Calculated properties

r2SCAN+rVV10 run on Cs2LiPaSe4 in P2/m finished: enthalpy of formation = -1.53 eV/atom
DFT (r2SCAN) run on MnCo2InC in P4/mmm finished: enthalpy of formation = 0.05 eV/atom
DFT (r2SCAN) run on DyNaO2 in I41/amd, tetragonal finished: enthalpy of formation = -3.07 eV/atom
r2SCAN+rVV10 run on HfRb3S3 in C2/m, monoclinic finished: enthalpy of formation = -1.50 eV/atom
DFT (r2SCAN) run on Zr8NS2 in C2/m, monoclinic finished: enthalpy of formation = -0.99 eV/atom
r2SCAN+rVV10 run on C4H10ClF2N in P21/c, monoclinic finished: enthalpy of formation = -0.52 eV/atom
DFT (r2SCAN) run on Al2AgNi3Hf2 in P3m1, trigonal finished: enthalpy of formation = -0.50 eV/atom
r2SCAN+rVV10 run on AlFrS3 in P21/c, monoclinic finished: enthalpy of formation = -1.21 eV/atom
DFT (r2SCAN) run on Co2Ni5Pd2 in C2/m finished: enthalpy of formation = 0.04 eV/atom
DFT (r2SCAN) run on Pd3Ba2P3 in Immm, orthorhombic finished: enthalpy of formation = -0.94 eV/atom
DFT (r2SCAN) run on V2LiO6H in C2/c, monoclinic finished: enthalpy of formation = -2.25 eV/atom
DFT (r2SCAN) run on Ti5Ni4Zn in P4/mmm finished: enthalpy of formation = -0.31 eV/atom
r2SCAN+rVV10 run on BaAuScTe3 in Pnma finished: enthalpy of formation = -1.32 eV/atom
DFT (r2SCAN) run on Ba5Al5Si in P-6m2 finished: enthalpy of formation = -0.33 eV/atom
DFT (r2SCAN) run on Nb4WRh in P2/m finished: enthalpy of formation = -0.19 eV/atom
r2SCAN+rVV10 run on AgLaSrS3 in Pnma, orthorhombic finished: enthalpy of formation = -1.90 eV/atom